First-principles data

At the r²SCAN+rVV10 level, the reaction GaCl3 → GaCl2* + Cl* at a full inhibitor layer of aniline (bound by aniline + OH* → C6H6N* + H2O; 4.2 per nm²) on OH-terminated amorphous HfO₂ (6.7 OH nm⁻²) (1.19 nm² surface unit cell) (remark: not checked against measurements; one patch of a glass that a learned potential made) shows a reaction energy (from the separated reactants to the adsorbed products) of -0.37 eV. At the rev-vdW-DF2//r²SCAN+rVV10 level, the reaction [C6H6N]* + Ta(NtBu)(NMe2)3 → NMe2* + [C6H6N]Ta(NtBu)(NMe2)2 (Ta(NtBu)(NMe2)3 = (tert-butylimido)tris(dimethylamido)tantalum) at a full inhibitor layer of aniline (bound by aniline → C6H6N* + ½ H2; 5.4 per nm²) on bare Cu(111) surface (1.48 nm² surface unit cell) (remark: not checked against measurements; a surface atom is drawn up, over an unknown barrier) shows a reaction energy (from the separated reactants to the adsorbed products) of 0.44 eV and a reaction energy (from the separated reactants to the separated products) of 1.62 eV. At the r²SCAN+rVV10 level, the reaction Mo(PhEt)(PhEt·H)* + H2 → Mo(PhEt·H)(H2)* + PhEt (with the co-reactant's H-H bond parted) on β-Si3N4(0001) with 6.0 OH and 6.0 NH per nm², carrying the product of O-H* + Mo(PhEt)2 → O-Mo(PhEt)(PhEt·H)* (1.50 nm² surface unit cell) (remark: not checked against measurements; the reference surface relaxed to a lower form; the slab has a lower form; the surface rearranged as it relaxed) shows a reaction energy (from the separated reactants to the separated products) of 0.40 eV. At the optB88-vdW//r²SCAN+rVV10 level, the reaction Si2Cl6 → Si2Cl5* + Cl* at a full inhibitor layer of aniline (bound by aniline → C6H6N* + ½ H2; 2.7 per nm²) on bare W(110) surface (1.48 nm² surface unit cell) (remark: not checked against measurements; the inhibitors move aside, over an unknown barrier) shows a reaction energy (from the separated reactants to the adsorbed products) of -0.82 eV. According to RPBE//r²SCAN+rVV10, the reaction C3H8N* + H2 → NMe3 + H* at a full inhibitor layer of trimethylamine (bound by NMe3 → C3H8N* + ½ H2; 3.3 per nm²) on bare Mo(110) surface (1.54 nm² surface unit cell) (remark: r2SCAN+rVV10 missed its lab check on layers' densities and losses) has a reaction energy (from the separated reactants to the adsorbed products) of -0.60 eV, a reaction energy (from the separated reactants to the separated products) of -1.22 eV and a desorption energy of the gaseous product of -0.62 eV. At the rev-vdW-DF2//r²SCAN+rVV10 level, the reaction TiBr4 → TiBr4* (between the inhibitors) at a full inhibitor layer of butanethiol (bound by BuSH → C4H9S* + ½ H2; 5.7 per nm²), less one molecule per cell, on bare Ru(0001) surface (1.57 nm² surface unit cell) (remark: not checked against measurements; the inhibitors move aside, over an unknown barrier) shows a reaction energy (from the separated reactants to the adsorbed products) of -1.38 eV. At the optB88-vdW//r²SCAN+rVV10 level, the reaction [C4H9O3P]H* + Hf(NMe2)4 → [C4H9O3P]Hf(NMe2)3* + HNMe2 (Hf(NMe2)4 = tetrakis(dimethylamido)hafnium) at a full inhibitor layer of butylphosphonic acid (bound by BuPO3H2 + OH* → PC4H10O3* + H2O; 3.4 per nm²), less one molecule per cell, on a-MoO₃ with 4.1 OH/nm² (Mo native oxide model) (1.46 nm² surface unit cell) (remark: not checked against measurements; its electronic state is in doubt; may be too low, as electrons probably enter the slab's coarsely sampled conduction band; one patch of a glass that a learned potential made; the reference layer relaxed to a lower form) shows a reaction energy (from the separated reactants to the separated products) of -2.17 eV. At the r²SCAN+rVV10 level, the reaction Mo(C6H6)(C6H6·H)* + H2 → Mo(C6H6·H)(H2)* + C6H6 (with the co-reactant's H-H bond parted) on methylated amorphous SiO2 (a model of SiOCH), with 2.8 Si-CH3 and 1.4 OH per nm², carrying the product of O-H* + Mo(C6H6)2 → O-Mo(C6H6)(C6H6·H)* (1.45 nm² surface unit cell) (remark: not checked against measurements; one patch of a glass that a learned potential made; the slab may have a lower form) shows a reaction energy (from the separated reactants to the separated products) of 0.62 eV. According to optB88-vdW//r²SCAN+rVV10, the reaction C12H28NSi* + H2 → SiMe2(nOct)(NMe2) + H* at a full inhibitor layer of (dimethylamino)dimethyl(octyl)silane (bound by SiMe2(nOct)(NMe2) → SiC12H28N* + ½ H2; 1.1 per nm²) on bare TiN(100) slab (1.78 nm² surface unit cell) (remark: r2SCAN+rVV10 missed its lab check on layers' densities and losses; the reference surface relaxed to a lower form) has a reaction energy (from the separated reactants to the adsorbed products) of -0.47 eV, a reaction energy (from the separated reactants to the separated products) of 1.89 eV and a desorption energy of the gaseous product of 2.36 eV. At the ωB97M-V//r²SCAN+rVV10 level, the reaction Ru(cymene)(chd·H)* + H2 → RuH(cymene)* + chd·H2 on amorphous Ta2O5 with 4.7 OH per nm², carrying the product of O-H* + Ru(cymene)(chd) → O-Ru(cymene)(chd·H)* (1.27 nm² cell) (remark: not checked against measurements; one patch of a glass that a learned potential made; other bonds change too; the slab has a lower form) shows a reaction energy (from the separated reactants to the adsorbed products) of 0.47 eV, a reaction energy (from the separated reactants to the separated products) of 0.53 eV and a desorption energy of the gaseous product of 0.06 eV. At the rev-vdW-DF2//r²SCAN+rVV10 level, the reaction Mo(PhEt)2 → Mo(PhEt)* + PhEt (Mo(PhEt)2 = bis(ethylbenzene)molybdenum) on pristine amorphous Al₂O₃ (1.11 nm² surface unit cell) (remark: not checked against measurements; one patch of a glass that a learned potential made) shows a reaction energy (from the separated reactants to the separated products) of 0.08 eV. According to r²SCAN+rVV10, the reaction N-H* + Ru(tmm)(CO)3 → N-Ru(CO)3(tmm·H)* (Ru(tmm)(CO)3 = tricarbonyl(trimethylenemethane)ruthenium) on dimerized Si(100)-(2×1) slab bearing one NH₂ per dimer along one side of the row and one H per dimer along the other (1.18 nm² surface unit cell) (remark: not checked against measurements) has a reaction energy (from the separated reactants to the adsorbed products) of 0.00 eV.